compound & case & functional & remark & thermochemical threshold energy at 0 K [eV] \\
\hline
electron-impact cracking of Ni(CO)$_2$(OH$_2$) gas to Ni(CO)(OH$_2$)⁺ + CO + 2e⁻ & - & PBE0-D3(BJ)//ωB97X-D3(BJ) & not checked against measurements; the double hybrid and the other functionals disagree & 7.78 \\
H atom elimination from gaseous CH$_2$=NH upon electron capture to leave the H$_2$CN⁻ anion & parent molecule: methanimine & B2GP-PLYP-D3(BJ)//ωB97X-D3(BJ) & not checked against measurements & 3.16 \\
gas-phase ion-pair formation e⁻ + BMe2(iPr) → BMe(iPr)⁺ + CH3⁻ + e⁻ & - & CCSD(T)//ωB97X-D3(BJ) & not checked against measurements & 10.25 \\
the gas-phase dissociative ionization e⁻ + AlH3(OMe2) → AlH3 + Me2O⁺ + 2 e⁻ & - & CCSD(T)//ωB97X-D3(BJ) & not checked against measurements & 10.92 \\
gas-phase DEA process e⁻ + Al(O$_2$CH) → Al + O$_2$CH⁻ & - & CCSD(T)//ωB97X-D3(BJ) & not checked against measurements & 1.94 \\
gas-phase DEA reaction SbOF$_3$ + e⁻ → SbF$_3$⁻ + O & - & PBE0-D3(BJ)//ωB97X-D3(BJ) & not checked against measurements & 0.74 \\
ion-pair dissociation of gaseous OsF into Os⁺ and F⁻ by electron impact & - & PBE0-D3(BJ)//ωB97X-D3(BJ) & not checked against measurements; includes a large, rough spin-orbit shift & 9.40 \\
dissociative attachment process e + SiHI → I⁻ + SiH in the gas phase & - & B2GP-PLYP-D3(BJ)//ωB97X-D3(BJ) & not checked against measurements & 0.07 \\
gas-phase dissociative electron attachment e⁻ + ZrCl3(OSiMe3) → ZrCl3 + OSiMe3⁻ & - & B2GP-PLYP-D3(BJ)//ωB97X-D3(BJ) & not checked against measurements & 3.01 \\
gas-phase dissociative electron attachment e⁻ + Sb(vinyl)3 → Sb(vinyl)2⁻ + C2H3 & - & B2GP-PLYP-D3(BJ)//ωB97X-D3(BJ) & not checked against measurements & 1.42 \\
gas-phase DEA reaction TeCl$_2$ + e⁻ → TeCl⁻ + Cl & - & PBE0-D3(BJ)//ωB97X-D3(BJ) & not checked against measurements & 0.30 \\
the gas-phase dissociative electron attachment e⁻ + InCl(NMe2)2 → In(NMe2)2 + Cl⁻ & - & PBE0-D3(BJ)//ωB97X-D3(BJ) & not checked against measurements & 0.41 \\